InGaZnO4 quenched into the amorphous state at 3 K ps⁻¹, O atom (bonded to 1 In, 1 Ga and 1 Zn; 3.85 Å from the defect) at interstitial H (charge -1; as a hydroxyl; nearest metals Ga at 2.4 Å, Zn at 2.5 Å, Zn at 2.9 Å, Zn at 2.9 Å and Ga at 3.1 Å) | HSE06 on r2SCAN geometries (remark: such values missed their lab check; a learned potential made the glass; metals trap two of the electrons, and in HSE06 such forms are almost never as stable as charge +1; the sign means little, as η is near 1) | nuclear quadrupole coupling constant C_Q of ¹⁷O 4.08 MHz
(benzene)(1,3-cyclohexadiene)ruthenium adsorbed on amorphous SiO2 with 2.1 OSiMe3 and 2.1 OH per nm², adsorbed without dissociation, 0.69/nm² | r2SCAN+rVV10 (remark: not checked against measurements; one small patch, and a learned potential made the glass; the surface is metastable, as it has a lower form) | energy of adsorption, negative when adsorption is favorable -0.78 eV